Calculated properties

With WC, we obtain for the (110) surface of Zr2Pd2AlSb (I-42d) (6.6 Å film) (remark: doubtful: it includes the strain energy of another functional's geometry) a surface energy of 1.9 J/m².

Calculations on the (100) surface of FePtCu (Imm2) (5.4 Å film) with hybrid DFT (HSE06) (remark: doubtful: it includes the strain energy of another functional's geometry) yield a surface energy of 1.8 J/m².

Calculations on a (001)-oriented orthorhombic caesium tribromide surface (#62) (film thickness 14.3 Å) with PET-OMat-S+D3(BJ) (machine-learned potential) yield a surface energy of 0.2 J/m².

With DFT (r2SCAN), we obtain for a (010)-oriented monoclinic Ca2Pd2Bi surface (#15) (film thickness 8.5 Å) a surface energy of 0.8 J/m².